HSE06 + spin-orbit coupling run on Pt2NiGe (Fmmm), free holes finished: Seebeck coefficient at 300 K (doping 1e+18 per cm³) = 20 μV/K, Seebeck coefficient at 300 K (doping 1e+19 per cm³) = 20 μV/K, Seebeck coefficient at 300 K (doping 1e+20 per cm³) = 25 μV/K, Seebeck coefficient at 300 K (doping 1e+21 per cm³) = 40 μV/K
r²SCAN + spin-orbit coupling run on ordered W0.75Mo0.25Se2 (P-6m2) (remark: The undoped crystal's own electrons and holes change the coefficient by 10 μV/K or more up to 10¹⁸ per cm³ at 900 K, and the second set's often at heavier doping and lower temperature too. Those values hang on the gap, and on giving electrons and holes the same relaxation time. r2SCAN usually makes a gap too narrow. HSE06 gives these bands a gap of 1.31 eV) finished: undoped conductivity over relaxation time (a, 600 K) = 0.00071 ×10¹⁸ per Ω m s, undoped conductivity over relaxation time (a, 900 K) = 0.033 ×10¹⁸ per Ω m s
r²SCAN+rVV10 run on Au2GeS3 (Cmc21) (remark: has imaginary modes) finished: most imaginary phonon frequency = -12 cm-1, highest phonon frequency = 423 cm-1, highest longitudinal phonon frequency at gamma = 423 cm-1
r2SCAN run on Sc2MgRh4In (P4/mmm) finished: phonon-limited resistivity at 300 K = 7.7 μΩ cm
r²SCAN+U and HSE06 run on TbNi(SO4)(OH)3 (P212121) finished: largest longitudinal e = 0.11 C/m², largest longitudinal d = 1.6 pC/N, largest shear d = 3.9 pC/N, size of hydrostatic d = 0.0 pC/N, largest longitudinal g = 24.0 mV m/N, largest thickness coupling k2 = 0.2 %
r²SCAN+rVV10 run on BiGaTe (Pm), at T = 300 K finished: lattice thermal conductivity within one 100 nm grain (a) = 1.3 W/(m K), lattice thermal conductivity within one 100 nm grain (b) = 3.4 W/(m K), lattice thermal conductivity within one 100 nm grain (c) = 0.53 W/(m K)
r²SCAN+rVV10 run on Ni2PtS6 (C2/m) finished: mean on site force constant (Ni) = 269 N/m, mean on site force constant (Pt) = 359 N/m, mean on site force constant (S) = 158 N/m
r2SCAN run on Mg3MoO6 (R3), at T = 600 K finished: lattice thermal conductivity = 3.5 W/(m K), isotopically pure lattice thermal conductivity = 3.5 W/(m K), lattice thermal conductivity in 100 nm grains = 2.9 W/(m K), lattice thermal diffusivity = 0.95 mm²/s, isochoric heat capacity = 3.63 MJ/(m³ K), heat capacity weighted anharmonic linewidth percent of frequency = 4.7
r²SCAN+rVV10 run on Ba2AuSe (Pmmn), at 300 K finished: cubic forces at classical thermal displacements percent of harmonic = 23, four phonon percent of heat carrying phonons scattering = 10, tunnelling percent of conductivity = 4
r²SCAN+rVV10 run on KLaGeS4 (P21) finished: rms displacement along one axis at 298 K (K) = 0.167 Å, rms displacement along one axis at 298 K (La) = 0.113 Å, rms displacement along one axis at 298 K (Ge) = 0.109 Å, rms displacement along one axis at 298 K (S) = 0.126 Å
r²SCAN + spin-orbit coupling run on Y3ScO6 (Ia-3), free holes (remark: The holes are so heavy that they may hop rather than move in bands, which the calculation assumes) finished: Seebeck coefficient at 300 K (doping 1e+18 per cm³) = 763 μV/K, Seebeck coefficient at 300 K (doping 1e+19 per cm³) = 564 μV/K, Seebeck coefficient at 300 K (doping 1e+20 per cm³) = 366 μV/K, Seebeck coefficient at 300 K (doping 1e+21 per cm³) = 169 μV/K
r2SCAN run on L12 ZrIr3 finished: plasma energy = 6.3 eV, root mean square Fermi speed = 0.64 ×10⁶ m/s, states of both spins at Fermi level = 0.58 per eV per atom, electron phonon coupling lambda = 0.32, transport electron phonon coupling = 0.32, phonon energy below which half of the transport coupling lies = 17 meV
r²SCAN + spin-orbit coupling run on Ca3GeO (Pnma), free holes (remark: The undoped crystal's own electrons and holes change the coefficient by 10 μV/K or more up to 10¹⁸ per cm³ at 600 K and up to 10¹⁹ at 900 K, and the second set's often at heavier doping and lower temperature too. Those values hang on the gap, and on giving electrons and holes the same relaxation time. r2SCAN usually makes a gap too narrow. HSE06 gives these bands a gap of 0.65 eV) finished: Seebeck coefficient at 600 K (doping 1e+18 per cm³) = 346 μV/K, Seebeck coefficient at 600 K (doping 1e+19 per cm³) = 277 μV/K, Seebeck coefficient at 600 K (doping 1e+20 per cm³) = 134 μV/K, Seebeck coefficient at 600 K (doping 1e+21 per cm³) = 51 μV/K
r²SCAN+rVV10 run on RbFe2Se3 (Cmcm), at T = 300 K finished: median speed (heat carriers along the worst direction) = 1.1 km/s, median lifetime (heat carriers along the worst direction) = 8.6 ps
HSE06 + spin-orbit coupling run on RbMo3Se3 (P63/m) finished: undoped conductivity over relaxation time (300 K) = 60 ×10¹⁸ per Ω m s, undoped conductivity over relaxation time (600 K) = 72 ×10¹⁸ per Ω m s, undoped conductivity over relaxation time (900 K) = 73 ×10¹⁸ per Ω m s
r2SCAN run on Li3Sc(BO3)2 (P21/c) finished: static permittivity = 9.5
r²SCAN+U run on Nb9MoO25 (C2) finished: mean phonon frequency (Nb) = 249 cm-1, mean phonon frequency (Mo) = 295 cm-1, mean phonon frequency (O) = 414 cm-1
r²SCAN+rVV10 run on La3MnGaSe7 (P63), at 600 K finished: frequency below which heat is carried in 100 nm grains (50%) = 31 cm-1, frequency below which heat is carried in 100 nm grains (90%) = 86 cm-1
r²SCAN+U run on Ni2Si(P2O7)2 (C2/c), at T = 600 K finished: frequency below which heat is carried in 100 nm grains (50%) = 75 cm-1, frequency below which heat is carried in 100 nm grains (90%) = 506 cm-1
r2SCAN run on Na5WO4N (Cmc21) (remark: signs depend on the cell's orientation) finished: second-harmonic coefficient (d33) = 1.65 pm/V, second-harmonic coefficient (d32) = -1.39 pm/V, second-harmonic coefficient (d31) = -0.32 pm/V
HSE06 run on RbNa2Fe3(P2O7)2Cl (C2/c) finished: electronic permittivity = 2.74, refractive index = 1.66, birefringence = 0.027, reflectance below the gap = 0.061, electronic polarisability = 28.5 Å³ per formula unit
r2SCAN run on TaPtGa (F-43m) finished: vibrational free energy (50 K) = 29 meV/atom, vibrational free energy (100 K) = 26 meV/atom, vibrational free energy (200 K) = 7 meV/atom, vibrational free energy (298 K) = -23 meV/atom, vibrational free energy (600 K) = -158 meV/atom, vibrational free energy (1000 K) = -396 meV/atom
r2SCAN run on EuMoO4 (I41/a), at T = 600 K finished: lattice thermal conductivity (a) = 1.9 W/(m K), lattice thermal conductivity (b) = 1.9 W/(m K), lattice thermal conductivity (c) = 1.8 W/(m K)
r2SCAN run on SrVO2(PO4) (P21/c), at 300 K finished: cubic forces at classical thermal displacements percent of harmonic = 14, four phonon percent of heat carrying phonons scattering = 9, tunnelling percent of conductivity = 17